Calculated properties

Compound & Symmetry & Case & Method & Remark & Isotropic ¹⁷⁷Hf hyperfine coupling a [MHz] & Axial ¹⁷⁷Hf hyperfine coupling b (A∥ = a + 2b) [MHz] \\
\hline
monoclinic hafnium oxide & No. 14 & S$_\text{O}$-Zr$_\text{Hf}$ complex, charge -1, spin 1/2, on the O site with 3 Hf at a mean 2.08 Å, about C1 symmetry, nucleus: Hf with 7 O at 2.05 to 2.25 Å, 3.49 Å from the atom with the most spin & PBEsol on HSE06 geometries & hardly checked against measurements for such a metal; the isotropic part lacks core polarization & 4.96 & -0.42 \\